Simulation summary

Compound  Symmetry  Functional  Result
AgAuLa2  Pm  r2SCAN  intraband plasma frequency 3.48 eV; √⟨v_F²⟩ 4.54 ×10⁵ m/s; electrical resistivity times electron MFP 19.3 ×10⁻¹⁶ Ω m²; minimum unscreened plasma frequency 3.39 eV; ħω_p (max) 3.60 eV; ρ × λ (best axis) 17.8 ×10⁻¹⁶ Ω m²
BiLi3MnO6  C2  r2SCAN+U shifted to the HSE06 gap  n(589 nm) nearly ⊥ ab 2.07; refractive index nb at 589 nm 2.30; refractive index n at 7° from [100] (λ = 589 nm) 2.32